With ωB97M-V/SMD//B3LYP-D4, we obtain for Si–Ge bond cleavage in Si(OH)3-GeH3 (a cluster model of SiGe) by F⁻ in aqueous solution (explicit solvation by 3 further H2O, 1 mol dm⁻³ etchant, by an associative mechanism) (remark: this method missed its lab check; ωB97M-V's barriers for Ge and SiGe are far above those from measured etch rates) a gas-phase electronic part of the Gibbs energy barrier at 25 °C of -127.5 kJ/mol, a continuum solvation part of the Gibbs energy barrier at 25 °C of 83.0 kJ/mol, a zero-point part of the Gibbs energy barrier at 25 °C of 16.5 kJ/mol, a thermal enthalpy part of the Gibbs energy barrier at 25 °C of -5.0 kJ/mol and an entropic (-TΔS) part of the Gibbs energy barrier at 25 °C of 65.9 kJ/mol.
Calculations on the aqueous cleavage of the Si-N bond of Si(NH2)2F-NHSiH3 (a cluster model of silicon nitride) by water (helped by NH4⁺) (explicit solvation by 3 further H2O, 1 mol dm⁻³ etchant, by an associative mechanism) with ωB97M-V/SMD//B3LYP-D4 (remark: this method missed its lab check; ωB97M-V's Si-N barriers are far below those from measured etch rates) yield a gas-phase electronic part of the Gibbs energy barrier at 25 °C of -46.2 kJ/mol, a continuum solvation part of the Gibbs energy barrier at 25 °C of 25.1 kJ/mol, a zero-point part of the Gibbs energy barrier at 25 °C of 6.9 kJ/mol, a thermal enthalpy part of the Gibbs energy barrier at 25 °C of -5.8 kJ/mol and an entropic (-TΔS) part of the Gibbs energy barrier at 25 °C of 65.8 kJ/mol.
With ωB97M-V/SMD//B3LYP-D4, we obtain for SiH(SiH3)2-H + F⁻ (aqueous Si-H cleavage, Si cluster model) (explicit solvation by 4 further H2O, 1 mol dm⁻³ etchant, by an associative mechanism) (remark: this method missed its lab check) a gas-phase electronic part of the Gibbs energy barrier at 25 °C of 13.0 kJ/mol, a continuum solvation part of the Gibbs energy barrier at 25 °C of 47.3 kJ/mol, a zero-point part of the Gibbs energy barrier at 25 °C of -0.3 kJ/mol, a thermal enthalpy part of the Gibbs energy barrier at 25 °C of -0.9 kJ/mol and an entropic (-TΔS) part of the Gibbs energy barrier at 25 °C of 52.9 kJ/mol.
With ωB97M-V/SMD//B3LYP-D4, we obtain for the aqueous cleavage of the Si-Br bond of SiH2(SiH3)-Br (a cluster model of silicon after a halogen's etch) by F⁻ (3 further explicit waters, etchant at 1 mol/L, associative path) (remark: this method missed its lab check; rough, as its top isn't a saddle) a gas-phase electronic part of the Gibbs energy barrier at 25 °C of -58.1 kJ/mol, a continuum solvation part of the Gibbs energy barrier at 25 °C of 33.9 kJ/mol, a zero-point part of the Gibbs energy barrier at 25 °C of 5.1 kJ/mol, a thermal enthalpy part of the Gibbs energy barrier at 25 °C of 1.5 kJ/mol and an entropic (-TΔS) part of the Gibbs energy barrier at 25 °C of 48.3 kJ/mol.
Calculations on HCl attack on Ge(OH)3-OH in water with cleavage of the Ge-O bond (associative mechanism, 3 additional explicit waters, preformed etchant complex at 1 mol/L) with ωB97M-V/SMD//B3LYP-D4 (remark: this method missed its lab check) yield a gas-phase electronic part of the Gibbs energy barrier at 25 °C of -117.3 kJ/mol, a continuum solvation part of the Gibbs energy barrier at 25 °C of 76.5 kJ/mol, a zero-point part of the Gibbs energy barrier at 25 °C of 12.8 kJ/mol, a thermal enthalpy part of the Gibbs energy barrier at 25 °C of -1.5 kJ/mol and an entropic (-TΔS) part of the Gibbs energy barrier at 25 °C of 54.6 kJ/mol.
Calculations on the aqueous cleavage of the Si-O bond of Si(CH3)3-OSiH3 (a cluster model of a low-k organosilicate) by water (helped by acetic acid) (adduct-free direct pathway, 1 M etchant, 3 added explicit waters) with ωB97M-V/SMD//B3LYP-D4 (remark: this method missed its lab check) yield a gas-phase electronic part of the Gibbs energy barrier at 25 °C of 96.6 kJ/mol, a continuum solvation part of the Gibbs energy barrier at 25 °C of -43.2 kJ/mol, a zero-point part of the Gibbs energy barrier at 25 °C of -1.6 kJ/mol, a thermal enthalpy part of the Gibbs energy barrier at 25 °C of 3.4 kJ/mol and an entropic (-TΔS) part of the Gibbs energy barrier at 25 °C of 46.0 kJ/mol.
With ωB97M-V/SMD//B3LYP-D4, we obtain for Si–Si bond cleavage by water in the Si cluster model Si(OH)3-SiH3 in the aqueous phase (associative pathway in pure water, 2 extra explicit H2O) (remark: this method missed its lab check) a gas-phase electronic part of the Gibbs energy barrier at 25 °C of 26.1 kJ/mol, a continuum solvation part of the Gibbs energy barrier at 25 °C of 7.2 kJ/mol, a zero-point part of the Gibbs energy barrier at 25 °C of 12.3 kJ/mol, a thermal enthalpy part of the Gibbs energy barrier at 25 °C of -7.3 kJ/mol and an entropic (-TΔS) part of the Gibbs energy barrier at 25 °C of 57.5 kJ/mol.
Calculations on the Si–N bond-breaking reaction between HF and Si(OH)F2-NHSiH3 (silicon nitride in the cluster approximation) under aqueous conditions (explicit solvation by 3 further H2O, 1 mol dm⁻³ etchant, by an associative mechanism) with ωB97M-V/SMD//B3LYP-D4 (remark: this method missed its lab check; ωB97M-V's Si-N barriers are far below those from measured etch rates) yield a gas-phase electronic part of the Gibbs energy barrier at 25 °C of -14.0 kJ/mol, a continuum solvation part of the Gibbs energy barrier at 25 °C of -7.9 kJ/mol, a zero-point part of the Gibbs energy barrier at 25 °C of 4.3 kJ/mol, a thermal enthalpy part of the Gibbs energy barrier at 25 °C of -1.6 kJ/mol and an entropic (-TΔS) part of the Gibbs energy barrier at 25 °C of 53.9 kJ/mol.
Calculations on Ti silicate Ti-O scission by H2O2(aq) (cluster model Ti(OH)3-OSi(OH)3, no O-O scission) (pathway with the entering group first bound to the metal, at 1 M etchant with 3 more explicit waters) with ωB97M-V/SMD//B3LYP-D4 (remark: this method missed its lab check; a lower path may exist; the metal has fewer neighbors than in many solids, so may react far more easily than its film; the metal may hold too few waters; ωB97M-V's barriers on metals are below measured ones; forms with a further bridge, which can be much lower, were left out) yield a gas-phase electronic part of the Gibbs energy barrier at 25 °C of -89.2 kJ/mol, a continuum solvation part of the Gibbs energy barrier at 25 °C of 59.7 kJ/mol, a zero-point part of the Gibbs energy barrier at 25 °C of 11.8 kJ/mol, a thermal enthalpy part of the Gibbs energy barrier at 25 °C of -6.3 kJ/mol and an entropic (-TΔS) part of the Gibbs energy barrier at 25 °C of 68.3 kJ/mol.
With ωB97M-V/SMD//B3LYP-D4, we obtain for Si-O bond breaking by HF (aqueous, SiO_xN_y cluster model Si(OSiH3)2(NH2)-OSiH3) (explicit solvation by 3 further H2O, 1 mol dm⁻³ etchant, by an associative mechanism) (remark: this method missed its lab check; probably overstates the barrier, as another protonated group would leave first) a gas-phase electronic part of the Gibbs energy barrier at 25 °C of 34.4 kJ/mol, a continuum solvation part of the Gibbs energy barrier at 25 °C of 12.4 kJ/mol, a zero-point part of the Gibbs energy barrier at 25 °C of -10.7 kJ/mol, a thermal enthalpy part of the Gibbs energy barrier at 25 °C of -7.7 kJ/mol and an entropic (-TΔS) part of the Gibbs energy barrier at 25 °C of 17.9 kJ/mol.
Calculations on the aqueous oxidation of the Ge-Si bond of GeH3-SiH3 (a cluster model of SiGe) by peracetic acid (3 further explicit waters, etchant at 1 mol/L, one-step oxidation) with ωB97M-V/SMD//B3LYP-D4 (remark: this method missed its lab check; ωB97M-V's barriers for Ge and SiGe are far above those from measured etch rates) yield a gas-phase electronic part of the Gibbs energy barrier at 25 °C of 115.3 kJ/mol, a continuum solvation part of the Gibbs energy barrier at 25 °C of -48.9 kJ/mol, a zero-point part of the Gibbs energy barrier at 25 °C of -0.1 kJ/mol, a thermal enthalpy part of the Gibbs energy barrier at 25 °C of 1.0 kJ/mol and an entropic (-TΔS) part of the Gibbs energy barrier at 25 °C of 46.5 kJ/mol.
With ωB97M-V/SMD//B3LYP-D4, we obtain for Si–N bond cleavage by aqueous HF2⁻ in the silicon nitride cluster model Si(NH2)(OH)2-N(SiH3)2 (explicit solvation by 3 further H2O, 1 mol dm⁻³ etchant, by an associative mechanism) (remark: this method missed its lab check; probably overstates the barrier, as another protonated group would leave first; ωB97M-V's Si-N barriers are far below those from measured etch rates) a gas-phase electronic part of the Gibbs energy barrier at 25 °C of 64.9 kJ/mol, a continuum solvation part of the Gibbs energy barrier at 25 °C of -2.9 kJ/mol, a zero-point part of the Gibbs energy barrier at 25 °C of -4.6 kJ/mol, a thermal enthalpy part of the Gibbs energy barrier at 25 °C of -4.0 kJ/mol and an entropic (-TΔS) part of the Gibbs energy barrier at 25 °C of 8.5 kJ/mol.
With ωB97M-V/SMD//B3LYP-D4, we obtain for the aqueous-phase hydrolysis of the Sn-O linkage by H3O⁺ in the Sn(OH)3-OSn(OH)3 cluster representing SnO2 (no further explicit waters, etchant at 1 mol/L, hydrolysis) (remark: this method missed its lab check; the metal has fewer neighbors than in many solids, so may react far more easily than its film; the metal may hold too few waters; with so few waters the separated reactants lie too high, so the etchant seems too reactive; ωB97M-V's barriers on metals are below measured ones; forms with a further bridge, which can be much lower, were left out) a gas-phase electronic part of the Gibbs energy barrier at 25 °C of 73.0 kJ/mol, a continuum solvation part of the Gibbs energy barrier at 25 °C of -18.0 kJ/mol, a zero-point part of the Gibbs energy barrier at 25 °C of -6.0 kJ/mol, a thermal enthalpy part of the Gibbs energy barrier at 25 °C of -2.3 kJ/mol and an entropic (-TΔS) part of the Gibbs energy barrier at 25 °C of 4.0 kJ/mol.
With ωB97M-V/SMD//B3LYP-D4, we obtain for the aqueous cleavage of the Si-N bond of Si(OH)2-NH in the ring Si(OH)2NH(SiH2NH)2 (a cluster model of silicon nitride) by HF2⁻ (3 further explicit waters, etchant at 1 mol/L, associative path) (remark: this method missed its lab check; ωB97M-V's Si-N barriers are far below those from measured etch rates) a gas-phase electronic part of the Gibbs energy barrier at 25 °C of -70.6 kJ/mol, a continuum solvation part of the Gibbs energy barrier at 25 °C of 49.6 kJ/mol, a zero-point part of the Gibbs energy barrier at 25 °C of 20.6 kJ/mol, a thermal enthalpy part of the Gibbs energy barrier at 25 °C of -2.5 kJ/mol and an entropic (-TΔS) part of the Gibbs energy barrier at 25 °C of 60.5 kJ/mol.
Calculations on the H3PO4-promoted aqueous-phase hydrolysis of the Si-O linkage in the Si(OSiH3)2(OCH3)-OSiH3 cluster representing SiO2 (explicit solvation by 3 further H2O, 1 mol dm⁻³ etchant, by an associative mechanism) with ωB97M-V/SMD//B3LYP-D4 (remark: this method missed its lab check) yield a gas-phase electronic part of the Gibbs energy barrier at 25 °C of 109.9 kJ/mol, a continuum solvation part of the Gibbs energy barrier at 25 °C of -80.7 kJ/mol, a zero-point part of the Gibbs energy barrier at 25 °C of 10.2 kJ/mol, a thermal enthalpy part of the Gibbs energy barrier at 25 °C of -5.9 kJ/mol and an entropic (-TΔS) part of the Gibbs energy barrier at 25 °C of 70.8 kJ/mol.
Calculations on the aqueous cleavage of the Si-Ge bond of SiH(SiH3)2-GeH3 (a cluster model of SiGe) by HF (3 further explicit waters, etchant at 1 mol/L, associative path) with ωB97M-V/SMD//B3LYP-D4 (remark: this method missed its lab check; ωB97M-V's barriers for Ge and SiGe are far above those from measured etch rates) yield a gas-phase electronic part of the Gibbs energy barrier at 25 °C of 113.9 kJ/mol, a continuum solvation part of the Gibbs energy barrier at 25 °C of -57.8 kJ/mol, a zero-point part of the Gibbs energy barrier at 25 °C of 1.7 kJ/mol, a thermal enthalpy part of the Gibbs energy barrier at 25 °C of 2.0 kJ/mol and an entropic (-TΔS) part of the Gibbs energy barrier at 25 °C of 46.2 kJ/mol.